| Crystal | Space group | Case | Method | Remark | Result |
|---|---|---|---|---|---|
| W2MoSi | Ama2 | - | DFT (PBEsol) | - | bulk modulus 287 GPa |
| TaW₂CN₂ | Amm2 | - | PET-OMAD-S (machine-learned potential) | - | formation energy -0.52 eV per atom |
| CaMg2Al2Se6 | P1 | - | DFT (PBEsol) | - | atomic volume 27.6 Å3/atom |
| SrAl₂Bi₂ | P6₃/mmc | - | DFT (r2SCAN) | - | atomic volume 32.2 Å3/atom |
| W₂O₂Cl₃F₃ | Pm | - | hybrid DFT (HSE06) | - | theoretical energy band gap 0.00 eV |
| GdTmIn | P6₃/mmc | - | HISS | - | net magnetic moment μ 2.68 μB per atom |
| TiNbZn₂ | P4/mmm | - | rev-vdW-DF2 | without LO-TO splitting | highest phonon wavenumber at q = 0 (without LO–TO splitting) 280 1/cm |
| CdPtH₆ | R-3 | - | hybrid DFT (HSE06) | - | atomic volume 9.5 Å3/atom |
| Ta6C5 | C2/m | -2% biaxial strain in the (001) plane | DFT (r2SCAN) | without LO-TO splitting | highest phonon wavenumber at q = 0 (without LO–TO splitting) 725 1/cm |
| HfCu₄Au | F-43m | using the HfNi₄Au cell parameters | DFT (r2SCAN) | - | theoretical energy band gap 0.00 eV |
| HfZrTaNb₅S₁₂ | P1 | - | PET-MAD-S 1.6 (machine-learned potential) | - | modulus of rigidity (Hill average) 44.33 GPa; E_VRH 108.6 GPa; highest Γ-point phonon frequency of the simulation cell 423.9 1/cm; Voigt-Reuss-Hill Poisson ratio ν_VRH 0.225; polycrystalline longitudinal elastic wave velocity v_l 4.954 km/s; v_t (polycrystal) 2.951 km/s |
| VPd | Pmma | -0.75% uniaxial strain along [100] | HSE12 | without LO-TO splitting | highest phonon wavenumber at q = 0 (without LO–TO splitting) 233 1/cm |
| Rb₂BaSn₂Te₄ | C2/m | - | MACE-MPA-0 (machine-learned potential) | - | modulus of rigidity (Hill average) 6.43 GPa; E_VRH 16.74 GPa; Voigt-Reuss-Hill Poisson ratio ν_VRH 0.301; polycrystalline longitudinal elastic wave velocity v_l 2.202 km/s; v_t (polycrystal) 1.175 km/s; Debye characteristic temperature from elastic data 112.6 K |
| CrMn₂Ni | P4/mmm | -0.75% [100] uniaxial strain | LAK | - | density of states within about 0.2 eV of the Fermi energy 1.143 states/eV per atom; ⟨v_F⟩ 2.021 10⁵ m/s; spin polarisation of the electronic states near the Fermi level 6.77 %; largest local magnetic moment (spin contribution) 3.609 μB |
| HfSnS₄ | P-3m1 | - | HSE06+D3(BJ) | - | theoretical energy band gap 1.91 eV |
| Ca₄BiTe₂Br | I4/mmm | pressurized to 1.5 GPa | hybrid DFT (HSE06) | - | volume change -4.000 % |